Computed values

cubic IrF3 (space group Fd-3m) was studied in r²SCAN, where its gap slope with pressure equals 135 meV/GPa, its computed gap slope with log volume equals -5.25 eV, its computed least direct gap slope with log volume equals -5.40 eV and its hydrostatic bulk modulus equals 38.9 GPa.
triclinic As2OS2 (space group P-1) was studied in r2SCAN+rVV10, where its gap slope with pressure equals -54.4 meV/GPa, its computed gap slope with log volume equals 1.07 eV, its computed least direct gap slope with log volume equals 1.07 eV and its hydrostatic bulk modulus equals 19.6 GPa.
triclinic La2SiO4I2 (space group P-1) was studied in r2SCAN+rVV10, where its gap slope with pressure equals 25.0 meV/GPa, its computed gap slope with log volume equals -0.57 eV, its computed least direct gap slope with log volume equals -0.57 eV and its hydrostatic bulk modulus equals 22.9 GPa.
Within r2SCAN+U, monoclinic In2CrF8 (space group C2/m) is found to have a gap slope with pressure of -89.0 meV/GPa, a computed gap slope with log volume of 6.62 eV, a computed least direct gap slope with log volume of 6.12 eV, a log moment slope with log volume of 0.01 and a hydrostatic bulk modulus of 74.4 GPa.
Within r2SCAN+rVV10, C16H12N2O8Zn (space group Fdd2) is found to have a gap slope with pressure of 11.8 meV/GPa, a computed gap slope with log volume of -0.23 eV, a computed least direct gap slope with log volume of -0.30 eV and a hydrostatic bulk modulus of 19.7 GPa.
Within r²SCAN, monoclinic K2La2O(BO3)2 (space group P21/c) is found to have a gap slope with pressure of 55.1 meV/GPa, a computed gap slope with log volume of -4.43 eV, a computed least direct gap slope with log volume of -4.69 eV and a hydrostatic bulk modulus of 80.4 GPa.
orthorhombic La2CuInS5 (space group Cmc21) was studied in r²SCAN, where its gap slope with pressure equals 28.2 meV/GPa, its computed gap slope with log volume equals -2.36 eV, its computed least direct gap slope with log volume equals -2.36 eV and its hydrostatic bulk modulus equals 83.4 GPa.
HoAgSe2 (space group I41md) was studied in r²SCAN (remark: 4f levels left out), where its gap slope with pressure equals 5.0 meV/GPa, its computed gap slope with log volume equals -0.28 eV and its hydrostatic bulk modulus equals 54.7 GPa.
rhombohedral TlBS2 (space group R-3m) was studied in r²SCAN, where its gap slope with pressure equals -36.9 meV/GPa, its computed gap slope with log volume equals 0.79 eV, its computed least direct gap slope with log volume equals 0.30 eV and its hydrostatic bulk modulus equals 21.5 GPa.
Within r²SCAN, orthorhombic K2SnO2 (space group P212121) is found to have a gap slope with pressure of 17.4 meV/GPa, a computed gap slope with log volume of -0.43 eV, a computed least direct gap slope with log volume of -0.43 eV and a hydrostatic bulk modulus of 24.6 GPa.
ZnInTiF6 (space group C2/c) was studied in r2SCAN+U, where its gap slope with pressure equals -8.7 meV/GPa, its computed gap slope with log volume equals 0.28 eV, its computed least direct gap slope with log volume equals 0.26 eV, its log moment slope with log volume equals -0.01 and its hydrostatic bulk modulus equals 32.2 GPa.
Within r²SCAN, CoPSe (space group Pca21) is found to have a gap slope with pressure of 4.8 meV/GPa, a computed gap slope with log volume of -0.67 eV, a computed least direct gap slope with log volume of -0.33 eV and a hydrostatic bulk modulus of 142 GPa.
Within r²SCAN, Lu2(CN2)3 (space group R-3c) is found to have a gap slope with pressure of -5.9 meV/GPa, a computed gap slope with log volume of 0.41 eV, a computed least direct gap slope with log volume of 0.76 eV and a hydrostatic bulk modulus of 69.7 GPa.
Within r2SCAN+rVV10, CsAgMgS2 (space group Cmme) is found to have a gap slope with pressure of -95.4 meV/GPa, a computed gap slope with log volume of 2.49 eV, a computed least direct gap slope with log volume of 2.39 eV and a hydrostatic bulk modulus of 26.1 GPa.
trigonal SrCaMnF6 (space group P312) was studied in r2SCAN+U, where its gap slope with pressure equals -15.6 meV/GPa, its computed gap slope with log volume equals 0.93 eV, its computed least direct gap slope with log volume equals 0.46 eV, its log moment slope with log volume equals 0.00 and its hydrostatic bulk modulus equals 59.6 GPa.
Within r2SCAN+rVV10, cubic HgCd3S4 (space group P-43m) is found to have a gap slope with pressure of 31.1 meV/GPa, a computed gap slope with log volume of -1.95 eV, a computed least direct gap slope with log volume of -1.95 eV and a hydrostatic bulk modulus of 62.8 GPa.